Within PBE, NaPbLaI3Br3 [P3, no. 143] is found to have a net moment of 0.0 μB per atom.
RbTeSe [Cm, no. 8] was studied in r2SCAN+rVV10, where its net moment equals 0.0 μB per atom.
ordered Cu2Se0.5S0.5 [C2221, no. 20] was studied in r²SCAN, where its net moment equals 0.0 μB per atom.
BaHgTeSe [Cmc21] was studied in vdW-DF-cx, where its net moment equals 0.0 μB per atom.
the barium nickel germanide BaNi2Ge2 [Pnma, no. 62] was studied in r²SCAN, where its net moment equals 0.0 μB per atom.
Within r2SCAN+rVV10, K4BaV2S8 [Ibam] is found to have a net moment of 0.0 μB per atom.
Within PBEsol, the sodium yttrium oxide NaYO2 [R-3m, no. 166] is found to have a net moment of 0.0 μB per atom.
the yttrium thorium iridium bromide Y3ThIrBr5 [Cm, no. 8] was studied in r2SCAN+rVV10, where its net moment equals 0.0 μB per atom.
the strontium palladium nitride Sr2Pd2N [Pmmm, no. 47] was studied in r²SCAN, where its net moment equals 0.0 μB per atom.
CsGeI3 [R3m] was studied in vdW-DF-cx, where its net moment equals 0.0 μB per atom.
Within r2SCAN+rVV10, SrCu2Ga [R-3m] is found to have a net moment of 0.0 μB per atom.
intermetallic BaAuTlPb2 [I4mm, no. 107] was studied in r²SCAN, where its net moment equals 0.0 μB per atom.
Tl2Zr(BO3)2 [R-3m] was studied in r²SCAN, where its net moment equals 0.0 μB per atom.
Within r²SCAN, the calcium fluoride CaF2 [Pnma, no. 62] is found to have a net moment of 0.0 μB per atom.
Within r2SCAN+rVV10, KIO3 [Cm, no. 8] is found to have a net moment of 0.0 μB per atom.
Within r2SCAN+rVV10, the cesium yttrium zinc telluride CsYZnTe3 [Cmcm, no. 63] is found to have a net moment of 0.0 μB per atom.
Within r²SCAN, the titanium osmium phosphide TiOsP [P-62m, no. 189] is found to have a net moment of 0.0 μB per atom.
Within r²SCAN, Na2Hf2Sb2O [I4/mmm, no. 139] is found to have a net moment of 0.0 μB per atom.
L21 HoAg2In was studied in r²SCAN (remark: 4f moments left out), where its net moment equals 0.0 μB per atom.
Within r²SCAN, the lead titanium oxide Pb3TiO6 [Cm, no. 8] is found to have a net moment of 0.0 μB per atom.
Within r2SCAN+rVV10, the rubidium fluoride RbF3 [Pnnm, no. 58] is found to have a net moment of 0.0 μB per atom.
RbHClF [Ima2, no. 46] was studied in r²SCAN, where its net moment equals 0.0 μB per atom.
Within r2SCAN+rVV10, NaMnAs [P4/nmm] is found to have a net moment of 0.0 μB per atom.
Na2SrP4O12 [P4/nbm, no. 125] was studied in r²SCAN, where its net moment equals 0.0 μB per atom.